DFT results

compound; case; method; remark; nuclear quadrupole coupling constant C_Q of ⁷¹Ga [MHz]
non-crystalline InGaZnO4; "Ga atom (bonded to 4 O; 3.64 Å from the defect) at interstitial H (charge -1; as a hydroxyl; nearest metals Zn at 2.2 Å, Ga at 2.2 Å, Ga at 2.6 Å, Zn at 2.8 Å and In at 3.1 Å)"; HSE06 on r2SCAN geometries; "such values missed their lab check; a learned potential made the glass; metals trap two of the electrons, and in HSE06 such forms are almost never as stable as charge +1; includes a lasting rearrangement of the glass"; 7.1